formula; symmetry; theory; formation energy from the elements [eV per atom]
rhombohedral TiPbSe3; R3m; DFT (LDA); -0.79